{"compound": "scandium aluminum indium nitride (Sc2AlIn3N6)", "space_group": "Cm", "method": "rev-vdW-DF2", "remark": "doubtful: it includes the strain energy of another functional's geometry", "mixing energy relative to ScInN2 and AlInN2 in the R3m structure [meV atom⁻¹]": 0.944}